Computed values

Within r2SCAN meta-GGA, Ag3Ga2Te5 (C2) is found to have a volume of 30.8 Å³ per atom.
Within r2SCAN meta-GGA, the (100) surface of pyrochlore Y2Ti2O7 (Fd-3m) is found to have a surface energy of 1.76 J/m².